First-principles data

YSb3O9 (space group P21/m), at 300 K by r2SCAN -> cutoff frequency for 50% of the phonon heat transport 77 1/cm, cutoff frequency for 90% of the phonon heat transport 167 1/cm